Pb₂HfTiO₆ (P4mm) | r²SCAN | atomic volume 13.4 Å^3/atom